Calculated properties

compound	method	remark	diffusion barrier for hopping along the lower step edge [eV]
a single Ti adatom at a B step (with a triangular microfacet) of Ir(111)	r2SCAN+rVV10	this method missed its lab check on barriers	0.399
single Hf adatom at a close-packed step of V(110)	r2SCAN+rVV10	this method missed its lab check on barriers; the program warned about an electronic state	0.411
W monomer at an A step (square microfacet) on Pd(111)	r2SCAN+rVV10	this method missed its lab check on barriers; the adatom is metastable, as it's lower once it enters or rearranges the surface; the slab's magnetism may be an artefact	1.008